Ba5Ru2O9Cl2 (P63/mmc) | DFT-r2SCAN | total magnetic moment per atom: 0.0 μB per atom
ScTi3Zn4 (P4/mmm) | DFT-r2SCAN | total magnetic moment per atom: 0.0 μB per atom
ZrCoNi2 (P4/mmm) | DFT-r2SCAN | total magnetic moment per atom: 0.2 μB per atom
RhRu$_5$V$_6$ (C2/m, No. 12) | DFT-r2SCAN | total magnetic moment per atom: 0.0 μB per atom
ScCr2HfS6 (R3) | DFT-r2SCAN | total magnetic moment per atom: 0.7 μB per atom
La3Ce2ThP6 (C2/m) | r²SCAN+rVV10 | total magnetic moment per atom: 0.2 μB per atom
Ni$_3$Mn (I4/mmm, No. 139) | DFT-r2SCAN | total magnetic moment per atom: 1.4 μB per atom [expt.: Ni3Mn (Cu3Au type, Pm-3m): saturation moment per atom = 1.1 μB (0 K, ordered state)]
Np$_3$PaNa$_3$S$_8$ (R$\bar{3}$m, No. 166) | DFT-r2SCAN | total magnetic moment per atom: 0.9 μB per atom
GdCrSeO6 (P-31c) | r²SCAN+U | total magnetic moment per atom: 0.0 μB per atom
Mn$_2$Ba$_2$O$_5$ (Pbam, No. 55) | r²SCAN+U | total magnetic moment per atom: 0.0 μB per atom
AgEu (Pnma, No. 62) | DFT-r2SCAN | total magnetic moment per atom: 3.7 μB per atom
AgLa$_6$Si$_2$ (Immm, No. 71) | DFT-r2SCAN | total magnetic moment per atom: 0.1 μB per atom
CsLi2CeCl6 (R-3) | r²SCAN+U | total magnetic moment per atom: 0.1 μB per atom
ZnCo$_5$Ti$_6$ (Immm, No. 71) | DFT-r2SCAN | total magnetic moment per atom: 0.4 μB per atom
Pu$_3$MnLi$_4$Se$_8$ (R$\bar{3}$m, No. 166) | DFT-r2SCAN | total magnetic moment per atom: 1.2 μB per atom
Na2PbUTe4 (P2/m) | r²SCAN+rVV10 | total magnetic moment per atom: 0.0 μB per atom
UFe2Al10 (Cmcm) | DFT-r2SCAN | total magnetic moment per atom: 0.0 μB per atom
MnCaF$_6$ (R$\bar{3}$, No. 148) | r²SCAN+U | total magnetic moment per atom: 0.4 μB per atom
K2NaMnCl6 (I4/m) | r²SCAN+U+rVV10 | total magnetic moment per atom: 0.4 μB per atom
PbAlPuO6 (P-31c) | DFT-r2SCAN | total magnetic moment per atom: 0.0 μB per atom
Ca$_{12}$Sr$_2$Ba$_5$ (P$\bar{1}$, No. 2) | DFT-r2SCAN | total magnetic moment per atom: 0.0 μB per atom
Au$_2$Ca$_5$Sb (I4/mcm, No. 140) | DFT-r2SCAN | total magnetic moment per atom: 0.1 μB per atom
Sc2MgHf (R3m) | DFT-r2SCAN | total magnetic moment per atom: 0.0 μB per atom
YLa$_2$Si$_2$ (P4/mbm, No. 127) | DFT-r2SCAN | total magnetic moment per atom: 0.2 μB per atom